First-principles data

Formula	Space group	System	Functional	Remark	Result
O interstitial near the amorphous HfO2/amorphous In3GaZn2O8 interface	-	1.0 Å into the amorphous HfO2 from interface 1, bonded to 2 Hf + 1 O + 1 Zn at charge +2, bonded to 1 Hf + 1 In + 1 Zn at charge -2, Fermi level at the VBM of amorphous In3GaZn2O8, against O2 molecules	HISS	one site in one model; includes a wider rearrangement of the stack; the defect moves or rebonds away from this site; not converged with the cell's size; not checked against measurements	formation energy (charge +2) -1.50 eV
β-Si3N4(0001) functionalized with NH2 at 6.0/nm² and NH at 6.0/nm²	-	band of the umbrella of CH3 bonded to N (2 modes per cell) at the reacting site after the step N-Hf(NH2)(NMe2)2* + NH3 → N-Hf(NH2)2(NMe2)* + HNMe2 (earlier: Hf(NMe2)4 binds at N-H and loses NMe2 as HNMe2, then NH3 replaces the grafted group's NMe2 with NH2, releasing HNMe2), 1.5 nm² surface cell	rev-vdW-DF2	such values missed their lab check in r2SCAN+rVV10; the product may have lower forms	harmonic wavenumber (intensity-weighted mean) 1407 cm-1
GaInSSe2 in a single α-In2Se3-type layer with bottom-up stacking Se, Ga, S, In, Se	-	relaxed starting from the polar arrangement, bottom metal 4-fold, top metal 6-fold coordinated	r²SCAN+rVV10	-	lattice constant 3.876 Å
CaF2(111)	-	reaction Ca* + 2 F* + PMe3(g) → Ca vacancy + CaF2(PMe3)(g) at a top Ca atom (originally bonded to 7 F), 1.52 nm² supercell	r²SCAN+rVV10	not checked against measurements	overall reaction energy per atom removed 5.67 eV
hydrogen interstitial (H_i) in amorphous Sn-Zn oxide with Sn:Zn = 1:2	-	charge state -1, H–Zn bond lengths 1.68, 1.71 and 2.02 Å, nearest H–O distance 2.42 Å	r²SCAN	a learned potential made the glass; this method's wavenumbers just missed their lab check	highest harmonic wavenumber of H 1414 cm-1; Bader charge of H -0.40 e
ZrO2 + 3.12 at.% Zn + 3.12 at.% W (cation basis), orthorhombic Pbca, antipolar	-	fully relaxed, single Zr30ZnWO64 SQS	r²SCAN+rVV10	not checked against measurements	energy relative to the polar Pca21 phase -13.0 meV per formula unit
near-surface outward diffusion of atomic P in the Si-terminated IrSi(011) slab	-	cell convention b < a < c, P, 1.3 nm⁻², most stable site with depth d ≤ 2.15 Å → most stable site on the surface	r²SCAN+rVV10 on rescaled rev-vdW-DF2 geometries	not checked against measurements; a host atom moved far off its site; metastable, as a structure with a displaced host atom lies over 1 eV lower; a lower route may have been missed; the saddle leads to a state with a displaced host atom	overall barrier (without zero-point energy) 0.24 eV
Rh1 Si1	No. 62	migration of the Fe interstitial, cell setting with b < a < c	r²SCAN	not checked against measurements	migration barrier (along [010]) 1.34 eV; migration barrier (within the (100) plane) 1.55 eV; migration barrier (in all three dimensions) 1.92 eV; solution energy at the highest saddle (against bulk Fe) 3.60 eV
α-cristobalite SiO2(101) with 4.9 single silanols per nm²	-	band of the wag of CH2 bonded to C and Ru (mixed with the bend of OH bonded to Si; the lower in wavenumber of 2 such; one mode per cell) at the reacting site after the step O-H* + Ru(EtCp)(dmpd) → O-Ru(dmpd)* + EtCpH (dmpd = 2,4-dimethylpentadienyl), 1.6 nm² cell	GGA-PBEsol	not checked against measurements; the product may have lower forms	infrared intensity (per cell, field normal to the surface) 0.0 km/mol
alpha-Al2O3	No. 167	pair made of Al-site C and Al-site Zn, charge +3, spin 3/2, about C3 symmetry, nucleus: Al with 6 O at 1.84 to 2.00 Å, 1.86 Å from the atom with the most spin, mean of 3 alike	HSE	a state with opposed spins is lower; the ground state is unsure; the isotropic part lacks core polarization	principal ²⁷Al hyperfine value (smallest in size) -5.73 MHz; principal ²⁷Al hyperfine value (middle in size) -6.81 MHz; principal ²⁷Al hyperfine value (largest in size) -7.22 MHz
Ga1 P1	-	pair made of Ga-site Cd and P-site S, charge 0, atom: P with 3 Ga at 2.32 to 2.33 Å and 1 Cd at 2.48 Å, 2.5 Å from the defect	r²SCAN ΔSCF	such values missed their lab check, which had only other elements; one k-point can split like atoms by about 0.3 eV	core-level P 2p binding-energy shift (relative to the perfect crystal) -0.40 eV; initial-state part of the P 2p shift (relative to the perfect crystal) -0.42 eV; final-state (screening) part of the P 2p shift (relative to the perfect crystal) 0.02 eV
C1 W2	No. 162	Ta impurity, chemical-potential range limited by precipitation of the pure elements or by vacancies forming spontaneously, without other compounds as competing phases	RPBE on r²SCAN geometries	the same calculation in r2SCAN missed its lab check	equilibrium activation energy of diffusion by W vacancies, from its most stable site (W-rich) 4.39 eV; equilibrium activation energy of diffusion by W vacancies, from its most stable site (C-rich) 4.34 eV
amorphous ternary oxide containing indium and zinc in a mole ratio of 1 to 5	-	Zn atom (bonded to 5 O; 3.22 Å from the defect) at interstitial H (charge +1; as a hydroxyl; nearest metals In at 2.5 Å, Zn at 2.5 Å, Zn at 2.6 Å, Zn at 2.8 Å and Zn at 2.8 Å)	r²SCAN	such values missed their lab check; a learned potential made the glass; includes a lasting rearrangement of the glass; the sign means little, as η is near 1	quadrupole coupling C_Q of ⁶⁷Zn 6.8 MHz; field-gradient asymmetry η 1
C-type Y2O3	-	Y-site Ge, Y site with O coordination number 6 and average bond distance 2.28 Å, supercell moment 1 μB for charge -2, 0 μB for charge -3	HSE06 + one-dimensional multiphonon theory	such values missed their lab check badly, and real capture can be far faster	direct multiphonon capture cross-section at 300 K (electron capture at charge -2) 8.9e-21 cm²; direct multiphonon capture cross-section at 150 K (electron capture at charge -2) 3.7e-22 cm²; direct multiphonon capture cross-section at 450 K (electron capture at charge -2) 4.2e-20 cm²; direct multiphonon capture coefficient at 300 K (electron capture at charge -2) 1.4e-13 cm³/s; activation energy of the capture cross-section near 300 K (electron capture at charge -2) 0.11 eV
amorphous indium gallium zinc oxide with an atomic ratio of In:Ga:Zn = 3:2:1	-	O atom (of those within 4 Å) whose 1s level changes most at an O vacancy (charge +2)	LAK on r²SCAN geometries	such values missed their lab check; a learned potential made the glass; some sites aren't minima in HSE06; some sites include a lasting rearrangement of the glass	size of the quadrupole coupling C_Q of ¹⁷O (mean over 36 sites) 3.69 MHz; size of the quadrupole coupling C_Q of ¹⁷O (lowest of 36 sites) 1.37 MHz; size of the quadrupole coupling C_Q of ¹⁷O (highest of 36 sites) 6.18 MHz; scatter (1σ) of the size of the quadrupole coupling C_Q of ¹⁷O (over 36 sites) 1.25 MHz; size of the quadrupole coupling C_Q of ¹⁷O (mean over the 4 sites where it's bonded to 2 In and 1 Ga) 4.31 MHz; size of the quadrupole coupling C_Q of ¹⁷O (mean over the 5 sites where it's bonded to 2 In, 1 Ga and 1 Zn) 2.90 MHz
amorphous indium gallium zinc oxide with an atomic ratio of In:Ga:Zn = 3:1:2	-	O atom (of those within 4 Å) whose 1s level changes most at interstitial H (charge -1)	LAK ΔSCF on r²SCAN geometries	not checked against measurements; a learned potential made the glass; without the cell's charged background, about 0.2 eV higher per unit of positive charge; some sites aren't minima in HSE06; some sites include a lasting rearrangement of the glass; most sites probably have a lower form	core-level O 1s binding-energy shift (relative to its element's mean in the defect-free film, mean over 28 sites) -0.23 eV; core-level O 1s binding-energy shift (relative to its element's mean in the defect-free film, lowest of 28 sites) -0.85 eV; core-level O 1s binding-energy shift (relative to its element's mean in the defect-free film, highest of 28 sites) 0.33 eV
C_i near the SiO2/4H-SiC(1-100) interface	-	6.2 Å from interface 2 inside 4H-SiC, 1 C + 2 Si bonds in charge state +2, 4 Si bonds in charge state -2	HSE	one site in one model; this method missed its lab check	vertical level above valence band of 4H-SiC (charge +1 to 0) 2.03 eV; relaxation energy after the vertical transition (charge +1 to 0) 0.51 eV; vertical level above valence band of 4H-SiC (charge 0 to +1) 1.02 eV; relaxation energy after the vertical transition (charge 0 to +1) 0.50 eV; mass-weighted displacement ΔQ between the charge states (+1/0) 1.4 amu^½ Å
the product complex of the gas-phase ligand exchange Hf(CH3O)4 + GeH4 → HfH(CH3O)3 + GeH3OCH3	-	singlet	PW6B95-D3(BJ)//ωB97X-D3(BJ)	not checked against measurements	enthalpy at 298 K relative to the separated reactants 84.7 kJ/mol
layered hexagonal (held flat) AlN with C on 2.08% of the anion sites and O on 2.08% of the anion sites	-	stress-free, Al48CN46O cell	r²SCAN	not checked against measurements	energy relative to the wurtzite phase 219.0 meV per formula unit
ordered Sc0.125Al0.875N	No. 8	N-site Se, ordered compound, not a random alloy, Wyckoff site 2a, 4 × Al at d_avg = 1.94 Å	r²SCAN	-	unpaired electrons (charge +1) 0.0; unpaired electrons (charge 0) 1
hexagonal La2O3	No. 164	La-site C, total spin moment of 1 μB in the -2 charge state and 2 μB in the -3 charge state, with a metastable structure in the -2 charge state	HSE	one charge is never the lowest (negative U); the same atoms are lower as another defect; one vibration describes it poorly; such values missed their lab check	Huang Rhys factor (charge -2, from the geometry of charge -3) 45; effective phonon energy (charge -2, along the -2/-3 configuration coordinate) 25 meV; Huang Rhys factor (charge -3, from the geometry of charge -2) 32; effective phonon energy (charge -3, along the -2/-3 configuration coordinate) 33 meV
clean monoclinic ZrO2(-111) surface	-	Cl atom (bonded to Si, and to Zr of the surface; Cl-Si 2.15 Å, Cl-surface Zr 2.81 Å) of intact adsorbed SiHCl3, areal coverage of 0.75 per square nanometer	PBEsol ΔSCF on r²SCAN+rVV10 geometries	its lab check passed, but had no case like this; at best metastable, as a reacted form is lower	core-level Cl 2p3/2 binding energy (from the vacuum level of the adsorbate-free surface, calibrated to one measured line) 204.94 eV
Si(111), with one OH on each top Si atom	-	band of the Si-O stretch of O bonded to Hf and Si (mixed with the bend of OH bonded to Si; one mode per cell) at the reacting site after the step O-H* + HfCl4 → O-HfCl3* + HCl, 1.2 nm² cell	GGA-PBEsol	not checked against measurements; an idealized termination; the product may have lower forms; rough, from few k-points	infrared intensity (per cell, summed over both in-plane directions) 400 km/mol
reactant complex of the gas-phase protolysis Al(CH3CH(CH3)O)(CH3)2 + CH3OH → Al(CH3O)(CH3)2 + CH3CH(CH3)OH	-	in the singlet electronic state	PW6B95-D3(BJ)//ωB97X-D3(BJ)	not checked against measurements	enthalpy at 298 K relative to the separated reactants -80.4 kJ/mol
clean CoSi2(111) surface with Si–Co–Si trilayer termination	-	Co atom (bonded to 4 C and Co, and to Si of the surface) of intact adsorbed Co2(CO)8, areal coverage of 0.91 per square nanometer	PBEsol ΔSCF on r²SCAN+rVV10 geometries	not checked against measurements; at best metastable, as a reacted form is lower; less sure for a transition metal in a compound	core-level Co 2p3/2 binding-energy shift (relative to Co bonded to 5 C and Co in gaseous Co2(CO)8, after adding the adsorbate-free surface's work function) -1.72 eV
bare amorphous HfO2	-	Cl atom (bonded to Hf of the surface) of reacted HfCl4 (split into Cl3Hf (on Hf and O) and Cl (on Hf)), coverage 0.84 per nm²	PBEsol ΔSCF on r²SCAN+rVV10 geometries	not checked against measurements; one small patch, and a learned potential made the glass; other products may be lower	core-level Cl 2p3/2 binding-energy shift (relative to Cl bonded to Hf in gaseous HfCl4) -2.96 eV
silicon vacancy close to the Si(111)/SiO2 interface	-	d = 4.9 Å into Si from interface 1, 4 bonded Si neighbours	HISS	one site in one model; a nearby site is lower; a lower state of another sort isn't counted; the defect moves or rebonds away from this site; the same calculation in HSE06 missed its lab check	effective correlation energy U (charge -1) 0.53 eV
Mo-O bond breaking by acid hydrolysis (H3O⁺, aqueous) in the MoO2(OH)-OMoO2OH cluster model of MoO3	-	+1 explicit H2O, [etchant] = 1 M, hydrolytic route	PBE0-D3(BJ)/SMD//B3LYP-D4	this method missed its lab check; in ωB97M-V/SMD it lies below a neighboring minimum, so is no barrier from that side; includes the metal's uptake of water; the metal may hold too few waters; with so few waters the separated reactants lie too high, so the etchant seems too reactive; forms with a further bridge, which can be much lower, were left out	Gibbs energy of the transition state relative to the separated reactants (Mo-O breaks and H transfer, 25 °C) 56.1 kJ/mol
a shorted capacitor of wurtzite AlN (0001) between Pt(111) electrodes	-	8 cation planes thick, fcc Pt strained to fit the film, abrupt single-domain model, with 1 N removed and 1 O added for each outermost cation at its top interface, polarized toward the top interface	r²SCAN+rVV10	not checked against measurements; an electrode reconstructed	out-of-plane electric field in the film (negative if it opposes the polarization) -15.0 MV/cm
amorphous ternary oxide containing gallium and zinc in a mole ratio of 5 to 1	-	O atom (bonded to 3 Ga; 3.07 Å from the defect) at an O vacancy (charge +2; the missing O was bonded to 2 Ga and 1 Zn; nearest metals Ga at 1.6 Å, Ga at 2.4 Å, Zn at 2.8 Å, Ga at 3.4 Å and Ga at 3.6 Å)	r²SCAN	not checked against measurements; a learned potential made the glass; without the cell's charged background, about 0.2 eV higher per unit of positive charge; with the core hole its sign may differ	initial-state O 1s binding-energy shift (relative to its element's mean in the defect-free film) 0.20 eV; initial-state O 1s binding-energy shift (relative to the same atom without the defect) 0.31 eV
melt-quenched amorphous InGaZnO4 (quench rate 270 K/ps)	-	O atom (bonded to 1 In, 1 Ga and 1 Zn; 3.38 Å from the defect) at interstitial H (charge -1; as a hydroxyl; nearest metals In at 2.4 Å, In at 2.6 Å, Zn at 2.6 Å, Zn at 2.8 Å and Ga at 2.9 Å)	HSE06 on r²SCAN geometries	such values missed their lab check; a learned potential made the glass; it may ionize in a larger cell; metals trap two of the electrons, and in HSE06 such forms are almost never as stable as charge +1; includes a lasting rearrangement of the glass	quadrupole coupling C_Q of ¹⁷O 4.83 MHz
the Σ17 (530)[001] symmetric tilt grain boundary in diamond-cubic Ge	-	-	HSE	not checked against measurements	work of separation 1.85 J/m²